Computed values

α-quartz SiO₂(101̄0) with a vicinal silanol density of 7.6 nm⁻², etch step (*O)3SiF + HF(g) → (*O)2SiF2 + *OH (HF breaking the Si-O back bond, with a neighbouring group of the surface as the proton's relay), 1.31 nm² cell by RPBE//r2SCAN+rVV10 (remark: not checked against measurements) => energy of adsorption before reaction (negative = favourable) -0.29 eV, energy of reaction (infinitely separated reactants to product) -0.10 eV
Si(100)-(2×1), with one H on each dimer atom, reaction Si-H* + Zr(NMe2)4 → Si-NMe2* + ZrH(NMe2)3 (ligand's swap with surface hydrogen), 1.18 nm² cell by HSE06-D3(BJ)//r2SCAN+rVV10 with a ωB97M-V cluster correction (remark: not checked against measurements) => pre-reaction adsorption energy (negative = energetically favorable) -0.78 eV, reaction energy from separated reactants to separated products 0.30 eV, reaction energy ΔEr before product desorption, referenced to the separated reactants -0.90 eV, desorption energy of the gaseous byproduct 1.20 eV
TiN(111), with a full layer of NH in the places of the next N, reaction N-TiCl3* + H → N-TiCl2* + HCl (ligand's removal by a hydrogen atom; following N-H* + TiCl4 → N-TiCl3* + HCl; the grafted Ti is bonded to one N and two NH of the surface), 0.93 nm² cell by RPBE//r2SCAN+rVV10 (remark: not checked against measurements) => ΔE_ads before reaction (negative if bound) 0.09 eV, reaction energy from separated reactants to separated products -2.06 eV, energy of the adsorbed products relative to the separated reactants, before desorption -2.17 eV, desorption energy E_des (gaseous product) 0.11 eV
Rh(111) surface, no adsorbates or surface termination groups, reaction RuCp2 → Ru(C5H5)* + C5H5* (dissociative adsorption), 0.99 nm² cell by rev-vdW-DF2//r2SCAN+rVV10 (remark: not checked against measurements; its electronic state is in doubt; r2SCAN+rVV10's magnetism here may be an artefact) => ΔE_ads before reaction (negative if bound) -0.89 eV
β-Si₃N₄(0001) at surface densities of 6.0 Cl nm⁻² and 6.0 NH nm⁻², etch step (*N)2(*NH)SiCl + H2O(g) → (*N)2SiCl(OH)···*NH2 (H2O adding across the Si-N back bond (to *NH)), 1.50 nm² cell by RPBE//r2SCAN+rVV10 (remark: not checked against measurements) => energy of adsorption before reaction (negative = favourable) 0.03 eV, reaction energy ΔE at the best site identified (product minus isolated reactants) 2.18 eV
Ge(100)-(2×1), with one H on each dimer atom, etch step (*Ge)2(*GeH)Ge(OCH3) + H2O(g) → (*Ge)2Ge(OCH3)(OH) + *GeH2 (H2O breaking the Ge-Ge dimer bond), 1.28 nm² cell by rev-vdW-DF2//r2SCAN+rVV10 (remark: not checked against measurements) => energy of adsorption before reaction (negative = favourable) -0.40 eV, energy of reaction (infinitely separated reactants to product) -0.07 eV
GaN(0001), with three F for every four top Ga atoms, ligand transfer F* + SiCl4 → Cl* + SiFCl3, which hands Cl to a top Ga atom (originally bonded to 3 N and 3 F), 1.40 nm² cell by rev-vdW-DF2//r2SCAN+rVV10 (remark: not checked against measurements; the polar slab has an unscreened field) => adsorption energy of the reactant in the initial state, negative when bound -0.67 eV, ΔE (separated reactants → separated products, most stable surface structure found) -0.95 eV
LaCl₃ (101̄0), ligand transfer Cl* + Sn(acac)2 → acac* + SnCl(acac), which hands acac to a top La atom (originally bonded to 8 Cl), 1.96 nm² cell by RPBE//r2SCAN+rVV10 (remark: not checked against measurements) => adsorption energy of the reactant in the initial state, negative when bound 0.33 eV, reaction energy from the separated reactants to the separated products -0.41 eV, ΔE from separated reactants to adsorbed products, prior to desorption -0.39 eV, desorption energy of the product molecule -0.02 eV